formula, case, theory, remark, ¹¹⁵In nuclear quadrupole coupling constant (C_Q) [MHz]
amorphous InGaZnO4 (cooled at 270 K/ps), "In atom (bonded to 5 O; 3.47 Å from the defect) at an O vacancy holding one H (charge +1; as H on metal; the missing O was bonded to 2 In and 2 Zn; nearest metals Zn at 2.0 Å, Zn at 2.0 Å, In at 2.1 Å, Zn at 3.2 Å and Ga at 3.3 Å)", HSE06 on r²SCAN geometries, "such values missed their lab check, which had only other elements; a learned potential made the glass; includes a lasting rearrangement of the glass", -277